First-principles data

formula & symmetry & theory & mean atomic volume [Å³ per atom] \\
\hline
C18H28FeN14O2Se2 & No. 2 & r2SCAN+rVV10 & 10 \\
Cs3RbAu4 & No. 47 & r2SCAN & 38 \\
Ta5RuRh4 & No. 123 & r2SCAN & 16 \\
Sr2CaBiP & No. 123 & r2SCAN+rVV10 & 35 \\
Sc2VPd9 & P4/mmm & r2SCAN & 15 \\
Nd5Ir3 & P4/ncc & r2SCAN & 26 \\
UNp2O6 & No. 71 & r2SCAN & 13 \\
V4WRu5 & No. 123 & r2SCAN & 14 \\
MgVIr2 & No. 123 & r2SCAN & 14 \\
Ti4Ru & No. 166 & r2SCAN & 16 \\
LaNi3Rh2 & No. 65 & r2SCAN & 15 \\
KTlAl2Cl8 & No. 148 & r2SCAN+rVV10 & 28 \\